Calculated properties

[PBEsol] SnSi4C5 (space group P3m1, #156), +1.5% axial strain in the [11-20] direction: hole mass (harmonic mean over directions) = 0.604 m_e, energy relative to the unstrained cell = 2.987 meV/atom, uniaxial stress, positive in tension = 5.607 GPa